With rev-vdW-DF2//r2SCAN+rVV10, we obtain for the reaction O-AlEt(OH)* + H2O → O-Al(OH)2* + C2H6 (co-reactant's ligand exchange; following O-H* + AlEt3 → O-AlEt2* + C2H6 and then O-AlEt2* + H2O → O-AlEt(OH)* + C2H6; the grafted Al is bonded to one O and one OH of the surface) on α-cristobalite SiO₂(101) surface with 4.9 single silanol groups/nm² (slab area 1.63 nm² per cell) (remark: not checked against measurements; includes a rearrangement of the surface) an adsorption energy before reaction (negative if bound) of -1.01 eV.
Calculations on a Ta_Hf-Zr_Hf pair in monoclinic HfO₂ (charge 0, spin 1/2, about C1 symmetry, nucleus: O with 1 Ta at 2.15 Å, 1 Zr at 2.18 Å and 2 Hf at 2.21 to 2.27 Å, 2.15 Å from the atom with the most spin) with HSE yield a principal ¹⁷O hyperfine value (smallest in size) of 5.59 MHz, a principal ¹⁷O hyperfine value (middle in size) of 6.37 MHz, a principal ¹⁷O hyperfine value (largest in size) of -7.37 MHz and a core-polarization part of the isotropic ¹⁷O hyperfine coupling of 2.04 MHz.
With PBEsol + non-self-consistent spin-orbit coupling on rescaled r2SCAN geometries, we obtain for a self-supporting film (orientation (0001), thickness 1.25 nm) of Pd₂Si in P6̄2m, No. 189 (7 atomic planes, Pd/Si termination top and bottom, bulk-truncated distance to the next Pd/Si layer 1.75 Å, 300 K, I ∥ [11̄00]) (remark: not checked against measurements) a ballistic conductance per width (Fermi level shifted by -0.2 eV) of 4.83 G₀/nm, a ballistic conductance per width (Fermi level shifted by -0.1 eV) of 4.23 G₀/nm, a ballistic conductance per width (Fermi level shifted by +0.1 eV) of 4.59 G₀/nm and a ballistic conductance per width (Fermi level shifted by +0.2 eV) of 5.18 G₀/nm.
With r2SCAN ΔSCF on r2SCAN+rVV10 geometries, we obtain for a C atom (in C6H14NSi; bonded to 3 H and C; one of 4 alike) of reacted SiH3(NiPr2) (split into C6H14NSi (on O and Ru) and 3 × H (on Ru)) on Ru(0001), with a quarter layer of O in hcp hollows (2×2) (coverage 0.99 per nm²) (remark: not checked against measurements; other products may be lower; the hole is probably overscreened in this small cell) a core-level C 1s binding-energy shift (relative to C bonded to 3 H and C in gaseous SiH3(NiPr2), after adding the adsorbate-free surface's work function) of -0.63 eV.
With HSEsol, we obtain for a P_Si-Y_Zr pair in zircon-type ZrSiO₄ (lowest-energy configuration for each charge state) (remark: the supercell may bias an open shell's anisotropy; not checked against measurements) a lowest principal value of the elastic dipole (positive if it expands the crystal) (charge +1, Fermi level at the valence band top) of 5.6 eV, a middle principal value of the elastic dipole (positive if it expands the crystal) (charge +1, Fermi level at the valence band top) of 9.9 eV and a highest principal value of the elastic dipole (positive if it expands the crystal) (charge +1, Fermi level at the valence band top) of 12.0 eV.
With ωB97M-V//ωB97X-D3(BJ), we obtain for the protolysis reaction ReCl₅(g) + CH₃CH(CH₃)OH(g) → Re(CH₃CH(CH₃)O)Cl₄(g) + HCl(g) (remark: this method missed its lab check on transition metals' reaction enthalpies; strong spin-orbit coupling is left out) a reaction enthalpy at 298 K of -39.9 kJ/mol, a Gibbs energy of reaction at 100 °C and 1 bar of -30.9 kJ/mol, a Gibbs energy of reaction at 200 °C and 1 bar of -28.0 kJ/mol, a Gibbs energy of reaction at 300 °C and 1 bar of -25.2 kJ/mol and a Gibbs energy of reaction at 400 °C and 1 bar of -22.3 kJ/mol.
Calculations on the reaction SiH(NMe2)3 → SiH(NMe2)2* + NMe2* (dissociative adsorption) on clean anatase TiO₂(101) (slab area 1.16 nm² per cell) with HSE06-D3(BJ)//r2SCAN+rVV10 (remark: r2SCAN+rVV10 missed its lab check on barriers) yield an activation barrier (from the adsorbed state) of 0.76 eV, a transition-state energy (relative to the separated reactants) of -0.88 eV, a reverse barrier of 0.78 eV and an overall barrier (largest rise from any state to a later one) of 0.76 eV.
Calculations on an In atom (neighbours O at 2.14, 2.18, 2.18, 2.19 and 2.25 Å; H at 1.95 Å; nearest metal Zn at 3.06 Å; 1.95 Å from the defect) at an O vacancy holding one H (charge +1; as H on metal; the missing O was bonded to 3 In and 1 Zn; nearest metals In at 2.0 Å, In at 2.1 Å, Zn at 2.5 Å, In at 2.6 Å and Zn at 3.2 Å) in In-Ga-Zn oxide (amorphous, 2:1:3 metal atomic ratio) with HSE06 on r2SCAN geometries (remark: such values missed their lab check, which had only other elements; a learned potential made the glass) yield a quadrupole coupling C_Q of ¹¹⁵In of 107 MHz and a field-gradient asymmetry η of 0.55.
Calculations on the reaction CN* → C* + N* on Al/Co-terminated CoAl(110) precovered with 6.6 Al(CH3) per nm² (cell cross-section 0.91 nm^2) with r2SCAN+rVV10//rev-vdW-DF2 (remark: not checked against measurements; the program warned about an electronic state; the slab's lower magnetic state isn't used) yield a reaction energy (each species adsorbed separately) of 0.63 eV.
Calculations on (100) cleavage with Ca replacing Cu atoms at the fracture plane in Cu in Fm3̄m, No. 225 (3.92 Ca atoms/nm² (1 per 4 primitive surface cells), charge-neutral supercell, cleaved between atomic layers 1.79 Å apart) with PBEsol on rescaled r2SCAN geometries (remark: the same calculation in r2SCAN missed its lab check) yield a change in the relaxed work of separation per Ca atom (its segregation energy from the crystal to the new surface, negative if it embrittles) of -2.58 eV and a relative change in the relaxed work of separation (from the pure crystal's) of -44.6 %.
With rev-vdW-DF2, we obtain for the elementary step HCOOH* → CHOH* + O* on CH₂CHCH₂-covered Ir(111) with 2.9 preadsorbed CH₂CHCH₂ per nm² (cell cross-section 1.03 nm^2) (remark: this method missed its lab check on clean surfaces' barriers; any barrier to entering the layer is left out) an energy of the transition state relative to the gas-phase reactant of 0.28 eV.
Calculations on Si(111) slab with Br surface coverage of 3.9 atoms per square nanometre, built from the bare (2×2) surface with adatoms and rest atoms (1.53 nm^2 surface supercell) with r2SCAN+rVV10 (remark: from a provisional projection) yield a mean Br-Si ICOHP (added Br bonded to 1 Si) of -6.22 eV and a mean Br-Si bond order ICOBI (added Br bonded to 1 Si) of 0.90.
With r2SCAN+rVV10, we obtain for a slab of hexagonal wurtzite Al₀.₈₆B₀.₁₄N(0001) in contact on both sides with the (0001) surface of short-circuited ruthenium electrodes (8 cation planes across the film, ordered cation sublattice with zigzag chains of the minority species, film's in-plane lattice imposed on hcp Ru, no domain walls) (remark: not checked against measurements; an interface reacted) an out-of-plane polarization in the film's middle as a share of the bulk's of 102 %.
With RPBE//rev-vdW-DF2, we obtain for the reaction Co(acac)2* → Co(acac)* + acac* on Si-terminated CoSi2(111) precovered with 2.7 acac per nm² (1.49 nm² cell, acac: acetylacetonate) (remark: the barrier may be far too high, as the path may not begin at the reactant's lowest pose; the layer rearranges into a higher form than its reference, and a lower one may exist; the search may have missed a lower arrangement of the layer; it binds differently on the clean surface) an energy of the transition state less that on the clean surface, both relative to the gas of 3.21 eV.
Calculations on an N atom (in C6H18N3Ti; bonded to 2 C and Ti) of the adsorbed product of the step O-H* + Ti(NMe2)4 → O-Ti(NMe2)3* + HNMe2 on OH-terminated m-ZrO₂(1̄11) (4.5 bridging OH nm⁻²) (coverage 0.75 × 10¹⁴ cm⁻²) with PBEsol ΔSCF on r2SCAN+rVV10 geometries (remark: its lab check passed, but had no case like this; the product may have lower forms) yield a core-level N 1s binding energy (from the vacuum level of the adsorbate-free surface, calibrated to one measured line) of 402.45 eV.
With LAK on r2SCAN geometries, we obtain for an O atom (bonded to 3 Ga at 1.83 to 1.89 Å) (the 3rd highest in coupling of 3 such) in amorphous Ga₂O₃ (a-Ga₂O₃) (undefected host, quenched structure no. 6) (remark: such values missed their lab check; a learned potential made the glass) a quadrupole coupling C_Q of ¹⁷O of 5.52 MHz.
With r2SCAN+rVV10//rev-vdW-DF2, we obtain for Rh(EtCp)(cod) adsorbed on Rh(100) (cod: 1,5-cyclooctadiene) (remark: the same calculation in rev-vdW-DF2 missed its lab check; an adsorbed state has a lower form, perhaps behind a barrier) an adsorption energy (negative if bound) of -2.43 eV and a formation energy (against Rh(s), CH4(g) and H2(g)) of 14.43 eV.
Calculations on an N atom (bonded to 5 Ti at 2.09 to 2.21 Å and 1 Hf at 2.16 Å; 3.0 Å from the defect's centre; in the electrode's outer plane) at F on N's site (in the electrode's outer plane) in a stack of m-phase HfO₂(010) film between TiN(001) contacts with PBEsol ΔSCF on r2SCAN geometries (remark: atoms' shifts narrowly missed their lab check; one small model of the interface; the stack has a lower, rebuilt form) yield a core-level N 1s binding-energy shift (relative to the same atom without the defect) of 0.19 eV, an initial-state part of the N 1s shift (relative to the same atom without the defect) of 0.12 eV and a final-state (screening) part of the N 1s shift (relative to the same atom without the defect) of 0.07 eV.
With r2SCAN+rVV10 on rescaled r2SCAN geometries, we obtain for the Clᵢ defect in WC in P6̄m2, No. 187 (a further low-energy defect structure, host C dislodged to an off-lattice position by Cl taking its site, 6 W and 9 C around the Cl atom, which lies 0.05 Å from the closest ideal C site) (remark: not checked against measurements; the small cell strains the interstitial, raising its energy) a relative energy (above r2SCAN's most stable site, which has Cl next to 6 W and 9 C, host C displaced off the lattice sites; without zero-point energy) of 0.13 eV.
With HSE06 on r2SCAN geometries, we obtain for a Ga atom (with a share of the trapped electrons; neighbours O at 1.85, 1.85 and 1.95 Å; nearest metal In at 2.71 Å; 2.54 Å from the defect) at an O vacancy holding one H (charge -1; as H on metal; the missing O was bonded to 1 In and 2 Ga; nearest metals Ga at 1.9 Å, In at 2.0 Å, Ga at 2.5 Å, Zn at 2.7 Å and In at 3.1 Å) in amorphous In-Ga-Zn oxide (In:Ga:Zn = 1:2:1) (remark: such values missed their lab check; a learned potential made the glass; metals trap two of the electrons, and in HSE06 such forms are almost never as stable as charge +1; includes a lasting rearrangement of the glass; the sign means little, as η is near 1) a quadrupole coupling C_Q of ⁷¹Ga of 12.1 MHz and a field-gradient asymmetry η of 0.87.
Calculations on the solute In on the (111) surface of Co in Fm-3m (unreconstructed, with the B step (close-packed, with a triangular microfacet), on the vicinal (332) surface with terraces 11.3 Å wide, one In per 7.3 Å of step, with In in place of a top-layer Co atom at the step's foot) with r2SCAN+rVV10 on rescaled PBEsol geometries yield a magnetic moment of In of 0.1 μB.
With B3LYP-D4/C-PCM, we obtain for the second transition structure along the aqueous pathway for H₃PO₄-facilitated Si–Ge scission by water in SiGe modeled as a Si(GeH₃)₃-GeH₃ cluster (3 further explicit waters, etchant at 1 mol/L, direct path with no adduct; at this point: 2 H transfers) a Si-Ge distance (bond to the leaving group) of 4.234 Å and a magnitude of the imaginary frequency of 809 cm-1.
With r2SCAN-D4/SMD//B3LYP-D4 with 12 explicit outer waters, we obtain for the formation of the [Fe(C₃H₂O₄)(OH)(H₂O)₃]⁻ anion by H⁺ release from aqueous [Fe(C₃H₂O₄)(H₂O)₄] (ligand, in any protonation state: malonate) (remark: the same calculation in ωB97M-V/SMD missed its lab check; the method's mean absolute error on like measurements is 2.6 log units) a pKa at 25 °C of 7.5.
With DFT-LDA, we obtain for rutile TiO2 with 4 interstitial H and 1 Ti vacancy in 16 formula units (lowest-energy ordering found, stress-free lattice, symmetry P1, ideal rutile axes chosen so that a ≤ b, single domain, mechanically clamped response at 0 K) (remark: the same calculation in r2SCAN+rVV10 missed its lab check; the rutile cell can't hold a distortion that may lower it; the cell is polar, so this may be a frozen ferroelectric's response; undoped rutile TiO2 comes out much too soft) a permittivity between fields of ±1 MV/cm (along c) of 176, a polarization induced by 1 MV/cm (along c, in the stiffer sense) of 15.13 μC/cm², an energy density stored at 1 MV/cm (along c, in the stiffer sense) of 7.05 J/cm³, a polarization induced by 1 MV/cm (along c, in the softer sense) of 15.79 μC/cm² and an energy density stored at 1 MV/cm (along c, in the softer sense) of 7.45 J/cm³.
Calculations on the band of the O-H stretch of OH bonded to Ga and In (one mode per cell) at the reacting site before the step O-H* + MoO2Cl2 → O-MoO2Cl* + HCl on amorphous InGaZnO₄ surface carrying 6.9 × 10¹⁴ OH/cm² (supercell cross-section 1.2 nm²) with GGA-PBEsol (remark: one small patch, and a learned potential made the glass) yield a mean length of the stretching bonds of 0.975 Å.
With binary-encounter-Bethe (BEB) theory on Hartree-Fock orbitals with an ωB97M-V threshold, we obtain for gaseous GeMe3(dmp) (name: (3-dimethylaminopropyl)trimethylgermane) (remark: not checked against measurements) a total electron-impact ionization cross section at 10 eV of 0.314 Å², a total electron-impact ionization cross section at 12 eV of 1.12 Å², a total electron-impact ionization cross section at 15 eV of 3.28 Å², a total electron-impact ionization cross section at 20 eV of 9.47 Å², a total electron-impact ionization cross section at 30 eV of 18.6 Å² and a total electron-impact ionization cross section at 50 eV of 26.2 Å².
With DFT-LDA, we obtain for antipolar orthorhombic HfO₂ (space group Pbca) in which aluminum and gadolinium substitute for 6.25% and 6.25% of the cations, respectively, and 3.12% of the oxygen sites are left empty to compensate (relaxed lattice parameters and positions (zero stress), one Hf₂₈Al₂Gd₂O₆₂ SQS, no configurational averaging) (remark: not checked against measurements) a shortest edge of the pseudocubic cell of 4.977 Å, a middle edge of the pseudocubic cell of 5.011 Å and a longest edge of the pseudocubic cell of 5.150 Å.
Calculations on gaseous CoCl2(thf) (name: dichloro(tetrahydrofuran)cobalt) with PBE0-D3(BJ)//ωB97X-D3(BJ) (remark: not checked against measurements) yield a vertical ionization energy of 9.10 eV, an adiabatic ionization energy of 8.66 eV, a vertical electron affinity of 1.14 eV, an adiabatic electron affinity (the anion is in loosely held pieces) of 1.74 eV and an anion vertical detachment energy (the anion is in loosely held pieces) of 2.82 eV.
With HSE06 ΔSCF, we obtain for a Si atom (bonded to 4 O at 1.59 to 1.68 Å; 2.5 Å from the defect's centre; 3.0 Å into the amorphous SiO2 from the interface at the C face (000-1) of 4H-SiC) at an O vacancy (charge +2; 5.4 Å into the amorphous SiO2 from the interface at the C face (000-1) of 4H-SiC) in a stack of nitrided SiO₂/4H-SiC (polar faces) (remark: atoms' shifts narrowly missed their lab check; one small model of the interface; not converged with the cell's size; the frozen core made Si's shifts 12% too large in test molecules) a core-level Si 2p binding-energy shift (relative to the same atom without the defect) of 0.30 eV.
Calculations on Pt diffusion by exchange with a vacancy in NbN in P6̄m2, No. 187 (substitutional on the N site, paired with V_N) with r²SCAN yield a Bader charge of Pt (in the lowest state) of -1.37 e, a magnetic moment of Pt (in the lowest state) of 0 μB, a relaxation volume (in the lowest state) of 18.3 Å³, a shortest Pt-Nb distance (in the lowest state) of 2.36 Å and a shortest Pt-N distance (in the lowest state) of 3.05 Å.
With r2SCAN ΔSCF on r2SCAN+rVV10 geometries, we obtain for a C atom (in C6H18HfN3; bonded to 3 H and N; one of 6 alike) of the adsorbed product of the step O-H* + Hf(NMe2)4 → O-Hf(NMe2)3* + HNMe2 on hydroxylated wurtzite ZnO(101̄0) with 3.0 on-top OH, 3.0 μ-OH and 3.0 H₂O per square nanometre (coverage 0.75 × 10¹⁴ cm⁻²) (remark: its lab check passed, but had no case like this; the product may have lower forms) a core-level C 1s binding energy (from the vacuum level of the adsorbate-free surface, calibrated to one measured line) of 289.90 eV.
With r2SCAN with semicore states, we obtain for an O atom (bonded to 3 In and 1 Zn at 2.02 to 2.44 Å) in amorphous In-Zn oxide (In:Zn = 1:1) (defect-free, quenched sample 7) (remark: such values missed their lab check; a learned potential made the glass) a quadrupole coupling C_Q of ¹⁷O of 2.93 MHz.